Calculated properties

formula	functional	remark	result
amorphous 8.3Nb₂O₅·2.8Ta₂O₅·88.9TeO₂	r2SCAN meta-GGA	a learned potential made the glass	static dielectric constant 24.754
amorphous 78.9TiO₂·11.4Nb₂O₅·6.9SiO₂·2.9La₂O₃	r²SCAN+rVV10	a learned potential made the glass	harmonic heat capacity (100 K) 0.223 J/(g K); harmonic heat capacity (150 K) 0.353 J/(g K); harmonic heat capacity (200 K) 0.457 J/(g K); harmonic heat capacity (250 K) 0.535 J/(g K); harmonic heat capacity (300 K) 0.594 J/(g K); harmonic heat capacity (400 K) 0.671 J/(g K)
amorphous 19.8Al₂O₃·37.1SiO₂·28.7HfO₂·14.4MgO	r²SCAN+rVV10	a learned potential made the glass; this method failed its lab check; its conductivities tend to be low	Allen-Feldman thermal conductivity (600 K) 1.03 W/(m K)
amorphous 73TiO₂·27PbO	r²SCAN+rVV10	a learned potential made the glass; this method failed its lab check; its conductivities tend to be low	Allen-Feldman thermal conductivity (600 K) 1.00 W/(m K)
amorphous Sc37Hf35Zr28 oxynitride with 12% N	r²SCAN+rVV10	a learned potential made the glass; this method failed its lab check; its conductivities tend to be low	Allen-Feldman thermal conductivity at 300 K 0.940 W/(m K); thermal diffusivity at 300 K 0.370 mm²/s
amorphous 68ZnO·20WO₃·12GeO₂	r²SCAN+rVV10	a learned potential made the glass	harmonic heat capacity (100 K) 0.203 J/(g K); harmonic heat capacity (150 K) 0.283 J/(g K); harmonic heat capacity (200 K) 0.343 J/(g K); harmonic heat capacity (250 K) 0.387 J/(g K); harmonic heat capacity (300 K) 0.420 J/(g K); harmonic heat capacity (400 K) 0.464 J/(g K)
Fe₆₉Hf₁₇B₁₄ glass	r2SCAN meta-GGA	a learned potential made the glass	density 9.36 g/cm³
amorphous Sb₆₀Se₄₀	r²SCAN+rVV10	a learned potential made the glass	harmonic heat capacity (100 K) 0.189 J/(g K); harmonic heat capacity (150 K) 0.213 J/(g K); harmonic heat capacity (200 K) 0.224 J/(g K); harmonic heat capacity (250 K) 0.229 J/(g K); harmonic heat capacity (300 K) 0.231 J/(g K); harmonic heat capacity (400 K) 0.234 J/(g K)
amorphous Ge₄₈Te₂₉Se₂₃	r²SCAN+rVV10	a learned potential made the glass; this method failed its lab check; its conductivities tend to be low	Allen-Feldman thermal conductivity (600 K) 0.185 W/(m K)
amorphous B80Si11N9 at 1.850 g/cm³	r²SCAN+rVV10	a learned potential made the glass	Cahill-Pohl minimum thermal conductivity at 300 K 1.6 W/(m K); Cahill-Pohl minimum thermal conductivity at high temperature 2.3 W/(m K); longitudinal speed of sound 9.58 km/s; transverse speed of sound 5.88 km/s
amorphous 74SiO₂·26BaO	r²SCAN+rVV10	a learned potential made the glass	harmonic heat capacity (500 K) 0.659 J/(g K); harmonic heat capacity (600 K) 0.696 J/(g K)
amorphous 72Al₂O₃·28La₂O₃	r²SCAN+rVV10	a learned potential made the glass	density 4.29 g/cm³
Fe₃₉Co₃₁Si₁₀B₂₀ glass	r2SCAN meta-GGA	a learned potential made the glass	density 7.34 g/cm³
amorphous Ge₄₃Te₂₁Se₃₆	r²SCAN+rVV10	a learned potential made the glass; its conductivities tend to be high	Cahill-Pohl minimum thermal conductivity at 300 K 0.30 W/(m K); Cahill-Pohl minimum thermal conductivity at high temperature 0.31 W/(m K); longitudinal speed of sound 2.49 km/s; transverse speed of sound 1.37 km/s
amorphous Ge₄₂Se₂₃S₃₅	r²SCAN+rVV10	a learned potential made the glass	mean Born charge (Ge) 2.30 e; mean Born charge (S) -1.74 e; mean Born charge (Se) -1.53 e
amorphous Ge₃₁Se₄₆S₂₃	r²SCAN+rVV10	a learned potential made the glass; this method failed its lab check; its conductivities tend to be low	Allen-Feldman thermal conductivity (100 K) 0.128 W/(m K); Allen-Feldman thermal conductivity (150 K) 0.138 W/(m K); Allen-Feldman thermal conductivity (200 K) 0.143 W/(m K); Allen-Feldman thermal conductivity (250 K) 0.146 W/(m K); Allen-Feldman thermal conductivity (400 K) 0.149 W/(m K); Allen-Feldman thermal conductivity (500 K) 0.150 W/(m K)